First-principles data

formula & space group & case & method & volume per atom [A^3/atom] \\
\hline
AgGa2PSe2 & I-4m2 & -0.5% biaxial strain in the (001) plane & DFT (PBEsol) & 22.7 \\
Cs$_{2}$RbRhO$_{6}$ & Fm-3m, no. 225 & +2% biaxial strain in the (001) plane & r2SCAN meta-GGA & 19.8 \\
ordered Rb$_{0.8}$Na$_{0.2}$H & R-3m, no. 166 & - & SevenNet-0 (machine-learned potential) & 25.1 \\
Ni$_{5}$GaP & P4/mmm, no. 123 & - & r2SCAN+rVV10 & 11.1 \\